Computed values

crystal & case & theory & remark & result \\
\hline
InGaZnO$_{4}$ quenched into the amorphous state at 270 K ps⁻¹ & O atom (bonded to 1 In, 1 Ga and 2 Zn; 3.35 Å from the defect) at an O vacancy (charge 0; the missing O was bonded to 1 In, 2 Ga and 1 Zn; nearest metals Ga at 1.5 Å, Zn at 1.7 Å, Ga at 2.4 Å, In at 2.5 Å and In at 3.5 Å) & DFT (r2SCAN) & such values missed their lab check; a learned potential made the glass & ¹⁷O C_Q 2.83 MHz; η$_{Q}$ 0.55 \\
In-Ga-Zn oxide (amorphous, 4:2:3 metal atomic ratio) & O atom (bonded to 2 In, 1 Ga and 1 Zn; 2.82 Å from the defect) at an O vacancy (charge 0; the missing O was bonded to 1 In, 1 Ga and 1 Zn; nearest metals Ga at 1.5 Å, In at 1.7 Å, Zn at 2.3 Å, In at 3.2 Å and Zn at 3.4 Å) & HSE06 on r2SCAN geometries & such values missed their lab check; a learned potential made the glass & ¹⁷O C_Q 2.35 MHz \\
In-Ga-Zn oxide (amorphous, 2:1:2 metal atomic ratio) & O atom (bonded to 3 In and 1 Zn; 2.68 Å from the defect) at an O vacancy holding two H (charge 0; as two H on metals; the missing O was bonded to 3 In and 1 Ga; nearest metals Ga at 1.9 Å, In at 2.3 Å, In at 2.6 Å, In at 2.6 Å and Ga at 3.3 Å) & LAK on r2SCAN geometries & such values missed their lab check; a learned potential made the glass & ¹⁷O C_Q -1.69 MHz \\
In-Ga-Zn oxide (amorphous, 1:4:1 metal atomic ratio) & O atom (bonded to 2 In and 1 Ga; 1.58 Å from the defect) at interstitial H (charge -1; as a hydroxyl; nearest metals Ga at 2.4 Å, Zn at 2.6 Å, In at 2.8 Å, In at 2.9 Å and Ga at 3.2 Å) & LAK on r2SCAN geometries & such values missed their lab check; a learned potential made the glass; metals trap two of the electrons, and in HSE06 such forms are almost never as stable as charge +1 & ¹⁷O C_Q 2.27 MHz \\
In-Ga-Zn oxide (amorphous, 1:3:6 metal atomic ratio) & O atom (bonded to 1 In, 1 Ga and 1 Zn; 3.39 Å from the defect) at interstitial H (charge -1; as H on metal; nearest metals Ga at 1.7 Å, Zn at 1.8 Å, Ga at 2.2 Å, Ga at 2.6 Å and In at 3.5 Å) & DFT (r2SCAN) & such values missed their lab check; a learned potential made the glass; usually not the lowest form at this charge & ¹⁷O C_Q 4.49 MHz; η$_{Q}$ 0.33 \\
In-Ga-Zn oxide (amorphous, 1:1:2 metal atomic ratio) & O atom (bonded to 1 Ga and 3 Zn at 1.86 to 2.09 Å), pristine, quenched model 6 & r2SCAN with semicore states & such values missed their lab check; a learned potential made the glass & ¹⁷O C_Q -1.60 MHz \\
amorphous In-Ga-Zn oxide (In:Ga:Zn = 4:1:1) & O atom (bonded to 1 In, 2 Ga and 1 Zn at 1.88 to 2.49 Å), defect-free, quenched sample 2 & LAK on r2SCAN geometries & such values missed their lab check; a learned potential made the glass & ¹⁷O C_Q 4.31 MHz \\
In-Ga-Zn oxide (amorphous, 2:1:1 metal atomic ratio) & O atom (bonded to 1 In, 1 Ga and 1 Zn at 1.87 to 2.13 Å), pristine, quenched model 1 & r2SCAN with semicore states & such values missed their lab check; a learned potential made the glass & ¹⁷O C_Q 4.89 MHz \\
amorphous Ga$_{2}$O$_{3}$ (a-Ga$_{2}$O$_{3}$) & O atom (bonded to 3 Ga; 2.83 Å from the defect) at interstitial H (charge +1; as a hydroxyl; nearest metals Ga at 2.4 Å, Ga at 2.5 Å, Ga at 2.5 Å, Ga at 2.7 Å and Ga at 2.8 Å) & DFT (r2SCAN) & such values missed their lab check; a learned potential made the glass & ¹⁷O C_Q 5.77 MHz; η$_{Q}$ 0.68 \\
amorphous In-Zn oxide (In:Zn = 1:1) & O atom (bonded to 2 In and 2 Zn; to 4 Zn without the defect; 1.55 Å from the defect) at an O vacancy holding one H (charge +1; as H on metal; the missing O was bonded to 3 In and 1 Zn; nearest metals In at 2.0 Å, In at 2.3 Å, In at 2.5 Å, Zn at 2.6 Å and Zn at 2.6 Å) & HSE06 on r2SCAN geometries & such values missed their lab check; a learned potential made the glass & ¹⁷O C_Q -2.02 MHz \\
a-InZnO (In:Zn = 1:5) & O atom (bonded to 4 Zn at 1.97 to 2.02 Å), pristine, quenched model 2 & LAK on r2SCAN geometries & such values missed their lab check; a learned potential made the glass & ¹⁷O C_Q 2.82 MHz \\
amorphous In-Ga oxide (In:Ga = 3:1) & O atom (bonded to 4 In; 3.26 Å from the defect) at an O vacancy (charge 0; the missing O was bonded to 2 In and 1 Ga; nearest metals Ga at 1.6 Å, In at 2.0 Å, In at 2.2 Å, Ga at 3.0 Å and In at 3.5 Å) & HSE06 on r2SCAN geometries & such values missed their lab check; a learned potential made the glass & ¹⁷O C_Q 2.21 MHz \\